Computed values

crystal, space group, system, functional, remark, specific surface energy [J/m²]
CuSe, P63mc, (0001) surface, r2SCAN meta-GGA, -, 0.35
tetragonal Zr₃O₄S₂(001) surface, #139, -, r2SCAN meta-GGA, -, 0.47
monoclinic CaNaSiTe₃(001) surface, #12, -, r2SCAN meta-GGA, may be polar, 0.63
orthorhombic Zr₂MgN₃(102) surface, #62, -, r2SCAN meta-GGA, -, 1.53
monoclinic Sn₄RhSm₄(201̄) surface, #12, -, r2SCAN meta-GGA, -, 0.77
Hg2GeO4, Fddd, (001) surface, r2SCAN meta-GGA, -, 0.36
cubic Cu₃KO₄(110) surface, #223, -, r²SCAN+U+rVV10, -, 0.46
cubic ZnIr₂W₃C(111) surface, #227, -, DFT (PBEsol), -, 2.35
monoclinic Mn₂Bi₃SbS₈(515̄) surface, #8, -, r²SCAN+rVV10, -, 0.52
Na3Ca2TaO6, Fddd, (010) surface, r2SCAN meta-GGA, -, 0.80
rhombohedral ZnBa₃O₄(0001) surface, #167, -, r2SCAN meta-GGA, may be polar, 0.75
Ba2InBi2F, P42/mcm, (211) surface, r²SCAN+rVV10, -, 0.55